Computed values

Ba2VO4 in P21/c / r2SCAN+U / electron effective mass for density of states calculations 5.9 mₑ / electron effective density of states (Nc) at 300 K 3.6e+20 cm⁻³ / E(next same-spin CB) − E(lowest CB) 0.00 eV / opposite-spin CB edge relative to the overall CB minimum 0.59 eV / mh* 20 mₑ / m*_DOS,h 13 mₑ
Tl2Ca2US6 in C2/m / r2SCAN+rVV10 / electron effective mass for density of states calculations 24 mₑ / electron effective density of states (Nc) at 300 K 3e+21 cm⁻³ / spacing of the two lowest CBs 0.21 eV / mh* 1.4 mₑ / m*_DOS,h 3.1 mₑ / effective density of states in the valence band at 300 K 1.3e+20 cm⁻³